Calculated properties

- pyrite-type magnesium dioxide(1 1 0), thickness t = 5.1 Å: mBEEF ionization potential 5.2 eV